DFT results

Within DFT (PBEsol), Ta2RuCo3Ni2 (Cmmm) is found to have a bulk modulus of 261 GPa.
Within r2SCAN meta-GGA, tetragonal Ni2Ir2GeSi (P4mm) is found to have a bulk modulus of 244 GPa.
monoclinic CdPb4Te5 (C2/m) was studied in MACE-MPA-0 (machine-learned potential), where its bulk modulus equals 39 GPa.
Within DFT (PBEsol), VWO4 (Pmn21) is found to have a bulk modulus of 103 GPa.
Within PET-MAD-S 1.6 (machine-learned potential), B5N4P (Imm2) is found to have a bulk modulus of 303 GPa.
tetragonal RhLi4O4 (I4/m) was studied in SevenNet-l3i5 (machine-learned potential), where its bulk modulus equals 55 GPa.
Within HSE12s, tetragonal Al2PdFe (P4/mmm) is found to have a bulk modulus of 182 GPa.
tetragonal Ga4InPSb4 (I-4) was studied in MACE-MPA-0 (machine-learned potential), where its bulk modulus equals 49 GPa.
hexagonal Cu5Si (P-62m) was studied in MACE-MPA-0 (machine-learned potential), where its bulk modulus equals 145 GPa.
Within DFT (PBEsol), NaYO2 (P63/mmc) (at 10 GPa) is found to have a bulk modulus of 131 GPa.
Within DFT-LDA, rhombohedral InFe3Mg2 (R-3m) is found to have a bulk modulus of 104 GPa.
PtHgF6 (R-3) was studied in SevenNet-l3i5+D3(BJ) (machine-learned potential), where its bulk modulus equals 39 GPa.
tetragonal PdPtRhV (P4mm) was studied in PET-OMat-S (machine-learned potential), where its bulk modulus equals 201 GPa.
Within r2SCAN meta-GGA, cubic PtHf3 (Pm-3n) is found to have a bulk modulus of 156 GPa.
Within MACE-MPA-0 (machine-learned potential), MoCoPd2 (P4/mmm) is found to have a bulk modulus of 211 GPa.
tetragonal Cu3Cr (I4/mmm) was studied in PET-OMat-S (machine-learned potential), where its bulk modulus equals 117 GPa.